DFT-r2SCAN gives tetragonal La₂YGaC (P4/mmm, No. 123) a color coordinate L* of 76, a CIELAB a* of -1, a CIE 1976 b* coordinate of 3 and a CIELAB chroma of 3. DFT-r2SCAN gives hexagonal ErCo₆Ge₆ (P6/mmm, No. 191) a color coordinate L* of 74, a CIELAB a* of -1, a CIE 1976 b* coordinate of -1 and a CIELAB chroma of 1. DFT-r2SCAN predicts that tetragonal Y₂PdPt₃Si₄ (P4̄m2, No. 115) has a color coordinate L* of 71, a CIELAB a* of 1, a CIE 1976 b* coordinate of 7 and a CIELAB chroma of 7. r²SCAN+rVV10 predicts that monoclinic La₄GeAs₂Se (P2/m, No. 10) has a color coordinate L* of 62, a CIELAB a* of 3, a CIE 1976 b* coordinate of -3 and a CIELAB chroma of 4. DFT-r2SCAN predicts that tetragonal TiNbN₂ (P4/mmm, No. 123) has a color coordinate L* of 94, a CIELAB a* of -2, a CIE 1976 b* coordinate of 12 and a CIELAB chroma of 12. DFT-r2SCAN gives Nb6MnSn (Pm-3) a color coordinate L* of 83, a CIELAB a* of 2, a CIE 1976 b* coordinate of 4 and a CIELAB chroma of 4. DFT-r2SCAN predicts that tetragonal TiMnGa₂ (P4/mmm, No. 123) has a color coordinate L* of 75, a CIELAB a* of 1, a CIE 1976 b* coordinate of 3 and a CIELAB chroma of 3. DFT-r2SCAN predicts that rhombohedral CeCm₄N₅ (R3̄m, No. 166) has a color coordinate L* of 61, a CIELAB a* of 4, a CIE 1976 b* coordinate of 2 and a CIELAB chroma of 4. DFT-r2SCAN predicts that hexagonal HfNiAs (P6̄m2, No. 187) has a color coordinate L* of 72, a CIELAB a* of -2, a CIE 1976 b* coordinate of 1 and a CIELAB chroma of 2. r²SCAN+rVV10 gives NiCo2Te6 (P-31m) a color coordinate L* of 79, a CIELAB a* of -2, a CIE 1976 b* coordinate of 0.00 and a CIELAB chroma of 2. DFT-r2SCAN gives tetragonal Au₆In (P4/mmm, No. 123) a color coordinate L* of 89, a CIELAB a* of 2, a CIE 1976 b* coordinate of 20 and a CIELAB chroma of 20. DFT-r2SCAN gives CaCuSn2 (Cmcm) a color coordinate L* of 77, a CIELAB a* of 0.00, a CIE 1976 b* coordinate of 1 and a CIELAB chroma of 1. DFT-r2SCAN gives tetragonal La₃MgPd₂ (P4/mmm, No. 123) a color coordinate L* of 76, a CIELAB a* of -4, a CIE 1976 b* coordinate of 1 and a CIELAB chroma of 5. DFT-r2SCAN gives LaYCu10 (Pmmm) a color coordinate L* of 79, a CIELAB a* of 4, a CIE 1976 b* coordinate of 7 and a CIELAB chroma of 8. DFT-r2SCAN predicts that cubic TaNbMnFe (F4̄3m, No. 216) has a color coordinate L* of 82, a CIELAB a* of -2, a CIE 1976 b* coordinate of 1 and a CIELAB chroma of 2. DFT-r2SCAN predicts that B2 ErZn (Pm3̄m, No. 221) has a color coordinate L* of 77, a CIELAB a* of -1, a CIE 1976 b* coordinate of 2 and a CIELAB chroma of 2. DFT-r2SCAN gives Ba3Ag4Al4 (I-43m) a color coordinate L* of 78, a CIELAB a* of -2, a CIE 1976 b* coordinate of 4 and a CIELAB chroma of 4. DFT-r2SCAN gives orthorhombic NaPt₅Ge₂ (Immm, No. 71) a color coordinate L* of 79, a CIELAB a* of 2, a CIE 1976 b* coordinate of -1 and a CIELAB chroma of 3. DFT-r2SCAN predicts that Sr2Cu15Zn2 (R-3m) has a color coordinate L* of 84, a CIELAB a* of 5, a CIE 1976 b* coordinate of 5 and a CIELAB chroma of 6. DFT-r2SCAN gives TiV5W4 (P4/mmm) a color coordinate L* of 79, a CIELAB a* of 0.00, a CIE 1976 b* coordinate of 1 and a CIELAB chroma of 1. DFT-r2SCAN predicts that tetragonal Zr₄RhAl (I422, No. 97) has a color coordinate L* of 79, a CIELAB a* of 3, a CIE 1976 b* coordinate of 0.00 and a CIELAB chroma of 3. DFT-r2SCAN gives cubic VFeRu₂ (Fm3̄m, No. 225) a color coordinate L* of 85, a CIELAB a* of -3, a CIE 1976 b* coordinate of 1 and a CIELAB chroma of 3. DFT-r2SCAN predicts that tetragonal Zr₂VAu (P4/mmm, No. 123) has a color coordinate L* of 77, a CIELAB a* of 1, a CIE 1976 b* coordinate of 6 and a CIELAB chroma of 6. DFT-r2SCAN gives tetragonal Y₂Pd₃AuSi₄ (P4̄m2, No. 115) a color coordinate L* of 74, a CIELAB a* of 4, a CIE 1976 b* coordinate of 8 and a CIELAB chroma of 9. DFT-r2SCAN gives tetragonal HoB₂C₂ (P4/mbm, No. 127) a color coordinate L* of 60, a CIELAB a* of 18, a CIE 1976 b* coordinate of 12 and a CIELAB chroma of 22. DFT-r2SCAN predicts that TaW2MnB4 (Pmm2) has a color coordinate L* of 77, a CIELAB a* of 1, a CIE 1976 b* coordinate of 4 and a CIELAB chroma of 4. r²SCAN+rVV10 gives rhombohedral Sb₄Te₂Se (R3̄m, No. 166) a color coordinate L* of 85, a CIELAB a* of -2, a CIE 1976 b* coordinate of -2 and a CIELAB chroma of 3. DFT-r2SCAN predicts that orthorhombic La₄MgAg₃ (Pmmm, No. 47) has a color coordinate L* of 79, a CIELAB a* of -5, a CIE 1976 b* coordinate of 7 and a CIELAB chroma of 9. DFT-r2SCAN predicts that Pd4Au4Zn (I4/mmm) has a color coordinate L* of 80, a CIELAB a* of 1, a CIE 1976 b* coordinate of 6 and a CIELAB chroma of 6. DFT-r2SCAN gives VGaAl (Cmmm) a color coordinate L* of 76, a CIELAB a* of 2, a CIE 1976 b* coordinate of -2 and a CIELAB chroma of 3. DFT-r2SCAN gives tetragonal Ti₃Mn₂Co (P4/mmm, No. 123) a color coordinate L* of 77, a CIELAB a* of 1, a CIE 1976 b* coordinate of -2 and a CIELAB chroma of 2. DFT-r2SCAN gives tetragonal Ni₂RhAl₃ (P4/mmm, No. 123) a color coordinate L* of 71, a CIELAB a* of 3, a CIE 1976 b* coordinate of 4 and a CIELAB chroma of 5.